First-principles data

Compound & System & Method & Remark & Result \\
\hline
one H trapped in an O vacancy in amorphous SnO2 & mean over sites & DD-PBE0 + transition-state theory with r2SCAN prefactors & a learned potential made the glass; not checked against measurements; in r2SCAN it would probably ionise first at some sites; leaves out hops that are too fast for the theory, which lowers the mean & log10 k_hop(100 °C) in s⁻¹, minimum-Ea transfer of H from a metal cation to a lattice oxygen giving OH, charge state +1 1.5; log10 k_hop(250 °C) in s⁻¹, minimum-Ea transfer of H from a metal cation to a lattice oxygen giving OH, charge state +1 4.9; log10 k_hop(400 °C) in s⁻¹, minimum-Ea transfer of H from a metal cation to a lattice oxygen giving OH, charge state +1 6.8 \\
F interstitial in an amorphous In-Ga mixed oxide (In:Ga = 2:1 by moles of metal) & mean over sites & DD-PBE0 + transition-state theory with r2SCAN prefactors & a learned potential made the glass; not checked against measurements; a lower hop is often missed; one hop doesn't show how mobile it is; leaves out hops that are too fast for the theory, which lowers the mean & log10 of the lowest-barrier hop rate per second, charge -1, F moving to another site, at 100 °C -1.2; log10 of the lowest-barrier hop rate per second, charge -1, F moving to another site, at 250 °C 2.8; log10 of the lowest-barrier hop rate per second, charge -1, F moving to another site, at 400 °C 5.1 \\
O interstitial in amorphous Ga2O3 & mean over sites & HSE06 (relaxed in HSE06) + transition-state theory with r2SCAN prefactors & a learned potential made the glass; not checked against measurements; a lower hop is often missed & decimal logarithm of the per-second rate at which the extra oxide ion moves on over the lowest barrier, charge -2, at 100 °C 0.0; decimal logarithm of the per-second rate at which the extra oxide ion moves on over the lowest barrier, charge -2, at 250 °C 3.8; decimal logarithm of the per-second rate at which the extra oxide ion moves on over the lowest barrier, charge -2, at 400 °C 5.9 \\
H interstitial in an amorphous In-Y mixed oxide (In:Y = 5:1 by moles of metal) & mean over sites & HSE06 (relaxed in HSE06) + transition-state theory with r2SCAN prefactors & a learned potential made the glass; not checked against measurements & log10 proton hopping rate [s⁻¹], lowest-Ea jump to a neighboring O, charge +1, 100 °C 4.8; log10 proton hopping rate [s⁻¹], lowest-Ea jump to a neighboring O, charge +1, 250 °C 7.2 \\
Cl_O in amorphous In-Ga-Zn-O (In:Ga:Zn = 2:2:1) & mean over sites & r2SCAN + transition-state theory & a learned potential made the glass; not checked against measurements; a lower hop is often missed; one hop doesn't show how mobile it is & log10 of the lowest-barrier hop rate per second, charge +1, Cl moving to another site, at 100 °C -1.7; log10 of the lowest-barrier hop rate per second, charge +1, Cl moving to another site, at 250 °C 2.6; log10 of the lowest-barrier hop rate per second, charge +1, Cl moving to another site, at 400 °C 5.0 \\
F interstitial in amorphous In-Ga-Zn-O (In:Ga:Zn = 1:1:4) & mean over sites & DD-PBE0 + transition-state theory with r2SCAN prefactors & a learned potential made the glass; not checked against measurements; a lower hop is often missed; one hop doesn't show how mobile it is & log10 of the lowest-barrier hop rate per second, charge -1, F moving to another site, at 100 °C 1.7; log10 of the lowest-barrier hop rate per second, charge -1, F moving to another site, at 250 °C 4.8; log10 of the lowest-barrier hop rate per second, charge -1, F moving to another site, at 400 °C 6.6 \\
O interstitial in amorphous In-Ga-Zn-O (In:Ga:Zn = 2:3:1) & mean over sites & DD-PBE0 + transition-state theory with r2SCAN prefactors & a learned potential made the glass; not checked against measurements; it may sooner change its charge at most sites; a lower hop is often missed & log10 Γ for the lowest-barrier hop of the O–O bond onto a different pair of O, Γ in s⁻¹, q = 0, 100 °C -7.4; log10 Γ for the lowest-barrier hop of the O–O bond onto a different pair of O, Γ in s⁻¹, q = 0, 250 °C -1.6; log10 Γ for the lowest-barrier hop of the O–O bond onto a different pair of O, Γ in s⁻¹, q = 0, 400 °C 1.7 \\
an interstitial N2 molecule in amorphous In-Zn oxide (In:Zn = 1:2) & mean over sites beside voids & DD-PBE0 + transition-state theory with r2SCAN prefactors & a learned potential made the glass; not checked against measurements; a lower hop is often missed; one hop doesn't show how mobile it is & log10 of the hop frequency (s⁻¹) of N2 over its lowest migration barrier at 100 °C, q = 0 -9.7; log10 of the hop frequency (s⁻¹) of N2 over its lowest migration barrier at 250 °C, q = 0 -3.1; log10 of the hop frequency (s⁻¹) of N2 over its lowest migration barrier at 400 °C, q = 0 0.5 \\
O interstitial in an amorphous In-Zn mixed oxide (In:Zn = 1:3 by moles of metal) & mean over sites & HSE06 (relaxed in HSE06) + transition-state theory with r2SCAN prefactors & a learned potential made the glass; not checked against measurements; it may sooner change its charge at most sites; a lower hop is often missed & log10 Γ for the lowest-barrier hop of the O–O bond onto a different pair of O, Γ in s⁻¹, q = 0, 100 °C -6.0; log10 Γ for the lowest-barrier hop of the O–O bond onto a different pair of O, Γ in s⁻¹, q = 0, 250 °C -0.5; log10 Γ for the lowest-barrier hop of the O–O bond onto a different pair of O, Γ in s⁻¹, q = 0, 400 °C 2.6 \\
interstitial Cl in amorphous InGaZnO4 (cooled at 3 K/ps) & mean over sites & HSE06 + transition-state theory with r2SCAN prefactors & a learned potential made the glass; not checked against measurements; a lower hop is often missed; one hop doesn't show how mobile it is & log10 of the lowest-barrier hop rate per second, charge -1, Cl moving to another site, at 100 °C -3.0; log10 of the lowest-barrier hop rate per second, charge -1, Cl moving to another site, at 250 °C 1.5; log10 of the lowest-barrier hop rate per second, charge -1, Cl moving to another site, at 400 °C 4.0 \\
H interstitial in an amorphous In-W mixed oxide (In:W = 5:1 by moles of metal) & mean over sites & r2SCAN + transition-state theory & a learned potential made the glass; not checked against measurements & log10 proton hopping rate [s⁻¹], lowest-Ea jump to a neighboring O, charge +1, 100 °C 3.5 \\
an O vacancy holding one H in amorphous In-Sn oxide (In:Sn = 1:1) & mean over sites & DD-PBE0 + transition-state theory with r2SCAN prefactors & a learned potential made the glass; not checked against measurements & log10 k_hop(100 °C) in s⁻¹, minimum-Ea transfer of H from a metal cation to a lattice oxygen giving OH, charge state +1 2.7; log10 k_hop(250 °C) in s⁻¹, minimum-Ea transfer of H from a metal cation to a lattice oxygen giving OH, charge state +1 5.7; log10 k_hop(400 °C) in s⁻¹, minimum-Ea transfer of H from a metal cation to a lattice oxygen giving OH, charge state +1 7.4 \\
Cl_O in amorphous In-Ga-Zn-O (In:Ga:Zn = 5:1:6) & mean over sites & DD-PBE0 + transition-state theory with r2SCAN prefactors & a learned potential made the glass; not checked against measurements; a lower hop is often missed; one hop doesn't show how mobile it is & log10 of the lowest-barrier hop rate per second, charge +1, Cl moving to another site, at 100 °C -6.9; log10 of the lowest-barrier hop rate per second, charge +1, Cl moving to another site, at 250 °C -1.2; log10 of the lowest-barrier hop rate per second, charge +1, Cl moving to another site, at 400 °C 2.0 \\
H interstitial in amorphous In-W-Zn-O (In:W:Zn = 3:1:2) & mean over sites & HSE06 (relaxed in HSE06) + transition-state theory with r2SCAN prefactors & a learned potential made the glass; not checked against measurements & log10 proton hopping rate [s⁻¹], lowest-Ea jump to a neighboring O, charge +1, 100 °C 4.1; log10 proton hopping rate [s⁻¹], lowest-Ea jump to a neighboring O, charge +1, 250 °C 6.7; log10 proton hopping rate [s⁻¹], lowest-Ea jump to a neighboring O, charge +1, 400 °C 8.1 \\
interstitial H in amorphous In-Ga-Zn oxide (In:Ga:Zn = 1:4:1) & mean over sites & HSE06 + transition-state theory with r2SCAN prefactors & a learned potential made the glass; not checked against measurements; in r2SCAN it would probably ionise first at some sites & log10(rate/s⁻¹) at T = 100 °C, metal-bound H hopping to another metal by the lowest-barrier path, charge -1 0.9 \\
Cl interstitial in amorphous In-Ga-Zn-O (In:Ga:Zn = 1:3:2) & mean over sites & HSE06 + transition-state theory with r2SCAN prefactors & a learned potential made the glass; not checked against measurements; a lower hop is often missed; one hop doesn't show how mobile it is & log10 of the lowest-barrier hop rate per second, charge -1, Cl moving to another site, at 100 °C -5.3; log10 of the lowest-barrier hop rate per second, charge -1, Cl moving to another site, at 250 °C -0.1; log10 of the lowest-barrier hop rate per second, charge -1, Cl moving to another site, at 400 °C 2.8 \\
H interstitial in amorphous In-Si-Zn-O (In:Si:Zn = 3:1:2) & mean over sites & HSE06 + transition-state theory with r2SCAN prefactors & a learned potential made the glass; not checked against measurements; in r2SCAN it would probably ionise first at some sites & log10(rate/s⁻¹) at T = 100 °C, metal-bound H hopping to another metal by the lowest-barrier path, charge -1 1.8; log10(rate/s⁻¹) at T = 250 °C, metal-bound H hopping to another metal by the lowest-barrier path, charge -1 5.1; log10(rate/s⁻¹) at T = 400 °C, metal-bound H hopping to another metal by the lowest-barrier path, charge -1 6.9 \\
H interstitial in an amorphous Sn-Zn mixed oxide (Sn:Zn = 1:2 by moles of metal) & mean over sites & r2SCAN + transition-state theory & a learned potential made the glass; not checked against measurements; only 6 of 18 sites gave a value; in r2SCAN it would probably ionise first at some sites & log10 k_hop(100 °C) in s⁻¹, minimum-Ea transfer of H from a metal cation to a lattice oxygen giving OH, charge state -1 3.7; log10 k_hop(250 °C) in s⁻¹, minimum-Ea transfer of H from a metal cation to a lattice oxygen giving OH, charge state -1 6.5; log10 k_hop(400 °C) in s⁻¹, minimum-Ea transfer of H from a metal cation to a lattice oxygen giving OH, charge state -1 8.1 \\
H interstitial in an amorphous In-Al mixed oxide (In:Al = 2:1 by moles of metal) & mean over sites & HISS + transition-state theory with r2SCAN prefactors & a learned potential made the glass; not checked against measurements; only 6 of 12 sites gave a value; in r2SCAN it would probably ionise first at most sites; a larger cell would probably lower r2SCAN's barrier at some sites & log10 k_hop(100 °C) in s⁻¹, minimum-Ea transfer of H from a metal cation to a lattice oxygen giving OH, charge state -1 -2.5; log10 k_hop(250 °C) in s⁻¹, minimum-Ea transfer of H from a metal cation to a lattice oxygen giving OH, charge state -1 1.9; log10 k_hop(400 °C) in s⁻¹, minimum-Ea transfer of H from a metal cation to a lattice oxygen giving OH, charge state -1 4.5 \\
substitutional hydrogen on an oxygen site, H_O, in amorphous indium gallium zinc oxide (In:Ga:Zn = 3:2:1) & mean over sites & HISS + transition-state theory with r2SCAN prefactors & a learned potential made the glass; not checked against measurements; in r2SCAN it would probably ionise first at some sites; leaves out hops that are too fast for the theory, which lowers the mean & log10(rate/s⁻¹) at T = 400 °C, metal-bound H hopping to another metal by the lowest-barrier path, charge +1 0.8 \\
V_O–H complex, with one H inside the vacancy, in a-InGaSnZnO (In:Ga:Sn:Zn = 2:1:1:2) & mean over sites & DD-PBE0 + transition-state theory with r2SCAN prefactors & a learned potential made the glass; not checked against measurements & log10(rate/s⁻¹) at T = 100 °C, metal-bound H hopping to another metal by the lowest-barrier path, charge +1 -6.6; log10(rate/s⁻¹) at T = 250 °C, metal-bound H hopping to another metal by the lowest-barrier path, charge +1 -0.8; log10(rate/s⁻¹) at T = 400 °C, metal-bound H hopping to another metal by the lowest-barrier path, charge +1 2.5 \\
interstitial H in amorphous In-Hf-Zn oxide (In:Hf:Zn = 3:1:2) & mean over sites & r2SCAN + transition-state theory & a learned potential made the glass; not checked against measurements & log10 proton hopping rate [s⁻¹], lowest-Ea jump to a neighboring O, charge +1, 100 °C 5.4; log10 proton hopping rate [s⁻¹], lowest-Ea jump to a neighboring O, charge +1, 250 °C 7.6 \\
oxygen vacancy (V_O) in amorphous gallium zinc oxide with Ga:Zn = 2:1 & mean over sites & DD-PBE0 + transition-state theory with r2SCAN prefactors & a learned potential made the glass; not checked against measurements & log10 of the vacancy hop rate (s⁻¹), lowest-barrier hop, charge state +2, 100 °C 2.3 \\
Cl interstitial in amorphous In-Ga-Zn-O (In:Ga:Zn = 10:1:1) & mean over sites & r2SCAN + transition-state theory & a learned potential made the glass; not checked against measurements; a lower hop is often missed; one hop doesn't show how mobile it is & log10 of the lowest-barrier hop rate per second, charge -1, Cl moving to another site, at 100 °C -12.3; log10 of the lowest-barrier hop rate per second, charge -1, Cl moving to another site, at 250 °C -4.9; log10 of the lowest-barrier hop rate per second, charge -1, Cl moving to another site, at 400 °C -0.8 \\
substitutional hydrogen on an oxygen site, H_O, in amorphous indium gallium magnesium oxide (In:Ga:Mg = 1:1:1) & mean over sites & HISS + transition-state theory with r2SCAN prefactors & a learned potential made the glass; not checked against measurements & log10 k_hop(100 °C) in s⁻¹, minimum-Ea transfer of H from a metal cation to a lattice oxygen giving OH, charge state +1 -3.2; log10 k_hop(250 °C) in s⁻¹, minimum-Ea transfer of H from a metal cation to a lattice oxygen giving OH, charge state +1 1.5; log10 k_hop(400 °C) in s⁻¹, minimum-Ea transfer of H from a metal cation to a lattice oxygen giving OH, charge state +1 4.1 \\
chlorine incorporated in place of oxygen in an amorphous In-Zn-O network (In-to-Zn ratio of 2 to 1) & mean over sites & r2SCAN + transition-state theory & a learned potential made the glass; not checked against measurements; only 4 of 8 sites gave a value; a lower hop is often missed; one hop doesn't show how mobile it is & log10 of the lowest-barrier hop rate per second, charge +1, Cl moving to another site, at 100 °C -7.4; log10 of the lowest-barrier hop rate per second, charge +1, Cl moving to another site, at 250 °C -1.4; log10 of the lowest-barrier hop rate per second, charge +1, Cl moving to another site, at 400 °C 1.9 \\